Calculated properties

Calculations on a two-dimensional crystal of TiSnTaS6 (space group No. 8) (1L) with rVV10 yield a density of states within about 0.2 eV of the Fermi energy of 0.310 states/eV per atom.
Calculations on the (10-10) face of Y3IrAu2In3 (space group No. 189) (film thickness 19.8 Å) with v2-sregTM yield a density of states within about 0.2 eV of the Fermi energy of 0.754 states/eV per atom.
Calculations on ZrInSn (space group No. 63) with HSEsol yield a density of states within about 0.2 eV of the Fermi energy of 0.423 states/eV per atom.
With HSE06 hybrid DFT, we obtain for YNi4Ga2Al (space group R-3m) a density of states within about 0.2 eV of the Fermi energy of 0.328 states/eV per atom.
Calculations on a sheet of CoSe (space group R-3m) (1 layer) with rMS-RPBEl yield a density of states within about 0.2 eV of the Fermi energy of 0.810 states/eV per atom.
With DFT-LDA, we obtain for PtAu4Cu5 (space group P4/mmm) a density of states within about 0.2 eV of the Fermi energy of 0.314 states/eV per atom.
With DFT (PBEsol), we obtain for the (100) face of MgIrP (space group No. 62) (film thickness 9.5 Å) a density of states within about 0.2 eV of the Fermi energy of 0.440 states/eV per atom.
Calculations on the (100) surface of Mg5LaY2 (space group I4/mmm) (13.2 Å film) with DFT (PBEsol) yield a density of states within about 0.2 eV of the Fermi energy of 1.093 states/eV per atom.
Calculations on NbNiCuAl (space group No. 216) with DFT (PBEsol) yield a density of states within about 0.2 eV of the Fermi energy of 0.582 states/eV per atom, a mean Fermi speed of 3.803 10⁵ m/s, a modulus of rigidity (Hill average) of 54.73 GPa, a modulus of elasticity (Hill average) of 149.4 GPa, an elastic stiffness c11 of 218.9 GPa and an elastic stiffness c12 of 166.6 GPa.
With DFT (PBEsol), we obtain for the (010) face of FeCr2Se4 (space group No. 12) (film thickness 9.0 Å) a density of states within about 0.2 eV of the Fermi energy of 0.625 states/eV per atom, a spin polarization near the Fermi level of 20.88 % and a largest local magnetic moment (spin contribution) of 2.721 μ_B.
With r2SCAN meta-GGA, we obtain for the (11-20) face of MnCo3 (space group No. 187) (film thickness 3.7 Å) a density of states within about 0.2 eV of the Fermi energy of 0.719 states/eV per atom, a spin polarization near the Fermi level of -57.57 % and a largest local magnetic moment (spin contribution) of 4.125 μ_B.
Calculations on the (110) face of Co3Zn (space group No. 123) (film thickness 3.6 Å) with DFT (PBEsol) yield a density of states within about 0.2 eV of the Fermi energy of 1.276 states/eV per atom and a largest local magnetic moment (spin contribution) of 1.759 μ_B.
Calculations on the (11-20) surface of CrTi2ZrN4 (space group R3m) (6.1 Å film) with DFT (PBEsol) yield a density of states within about 0.2 eV of the Fermi energy of 0.522 states/eV per atom and a spin polarization near the Fermi level of 8.73 %.
Calculations on BaZn2InSn (space group P4/nmm) with r2SCAN meta-GGA yield a density of states within about 0.2 eV of the Fermi energy of 0.322 states/eV per atom.
Calculations on the (110) surface of Ni3Bi2Te2 (space group C2/m) (11.3 Å film) with DFT-LDA yield a density of states within about 0.2 eV of the Fermi energy of 0.567 states/eV per atom.
Calculations on the (110) surface of TiIrZn2 (space group F-43m) (12.9 Å film) with DFT (PBEsol) (remark: doubtful: the cells may differ in a second way, such as a distortion that only some of them made, so their differences needn't come from the stated change) yield a density of states within about 0.2 eV of the Fermi energy of 0.636 states/eV per atom.
With vdW-DF3-opt1, we obtain for Zr2B (space group No. 160) a density of states within about 0.2 eV of the Fermi energy of 0.821 states/eV per atom.
With r2SCAN+SOC, we obtain for the (010) surface of Sc5TiAs6 (space group C2/m) (17.0 Å film) a density of states within about 0.2 eV of the Fermi energy of 0.255 states/eV per atom.
Calculations on the (100) surface of ScNi2Ge2 (space group I4/mmm) (7.7 Å film) with HSE06 hybrid DFT yield a density of states within about 0.2 eV of the Fermi energy of 0.427 states/eV per atom.
Calculations on the (100) face of La3Pd2Si2N3 (space group No. 139) (film thickness 5.8 Å) with r2SCAN+SOC yield a density of states within about 0.2 eV of the Fermi energy of 0.392 states/eV per atom.
Calculations on the (110) face of YRhPdZn (space group No. 216) (film thickness 6.8 Å) with DFT-LDA (remark: doubtful) yield a density of states within about 0.2 eV of the Fermi energy of 0.511 states/eV per atom.
With r2SCAN meta-GGA, we obtain for the (001) surface of Mg8Rh2Au (space group C2/m) (18.5 Å film) a density of states within about 0.2 eV of the Fermi energy of 0.411 states/eV per atom.
With HSE06 hybrid DFT, we obtain for the (110) face of SrGaSb (space group No. 62) (film thickness 8.3 Å) a density of states within about 0.2 eV of the Fermi energy of 0.130 states/eV per atom.
With vdW-DF3-opt2, we obtain for Ca3Au2AgIn3 (space group No. 189) (remark: doubtful) a density of states within about 0.2 eV of the Fermi energy of 0.546 states/eV per atom.
Calculations on a two-dimensional crystal of TaWS3Te (space group No. 8) (2-layer slab) with mBEEF yield a density of states within about 0.2 eV of the Fermi energy of 0.503 states/eV per atom.
With r2SCAN+rVV10, we obtain for the (010) surface of NiIn2 (space group Fddd) (9.4 Å film) a density of states within about 0.2 eV of the Fermi energy of 0.443 states/eV per atom.
Calculations on a two-dimensional crystal of Hf3Se2 (space group No. 139) (3-layer slab) with optB88-vdW yield a density of states within about 0.2 eV of the Fermi energy of 0.324 states/eV per atom.
Calculations on the (110) face of RhPtGe (space group No. 216) (film thickness 10.1 Å) with r2SCAN+SOC yield a density of states within about 0.2 eV of the Fermi energy of 0.450 states/eV per atom.
Calculations on CrPtNi3 (space group No. 12) with r2SCAN meta-GGA yield a density of states within about 0.2 eV of the Fermi energy of 1.445 states/eV per atom.
Calculations on a (010) slab of Ti4Fe2As3 (thickness ≈ 11 Å, indexed as {10-10} in the underlying hexagonal cell, Hf substituted for the outermost Ti) with HSE06 hybrid DFT yield a density of states within about 0.2 eV of the Fermi energy of 0.275 states/eV per atom, a spin polarization near the Fermi level of -32.78 % and a largest local magnetic moment (spin contribution) of 2.999 μ_B.
Calculations on the (010) face of Ti4In (space group No. 71) (film thickness 3.9 Å) with r2SCAN+SOC yield a density of states within about 0.2 eV of the Fermi energy of 1.008 states/eV per atom.
With HSE06 hybrid DFT, we obtain for NbRh5In4 (space group P4/mmm) a density of states within about 0.2 eV of the Fermi energy of 0.403 states/eV per atom.